| crystal | symmetry | theory | formation energy [eV per atom] | measured |
|---|---|---|---|---|
| Si2Te3 | P-3 | HSE06 hybrid DFT | -0.1 | Si2Te3 (P-31c): formation enthalpy -18.3 kcal/mol (mass spectrometry of vapour) |
| BaLaSbTe | P4/mmm | r2SCAN meta-GGA | -1.7 | - |
| Co3Al2Ge | P-3m1 | r2SCAN+rVV10 | -0.4 | - |
| Zr2Ru3Sb2 | R3m | r2SCAN meta-GGA | -0.7 | - |
| Na5Ca2N | R-3m | r2SCAN+rVV10 | -0.3 | - |
| Be2(NH3)B2N2F4 | P1 | r2SCAN+rVV10 | -2.0 | - |
| Bi4PtTe3 | R3m | r2SCAN+rVV10 | -0.1 | - |
| PdAgAu | I41/amd | r2SCAN meta-GGA | -0.1 | - |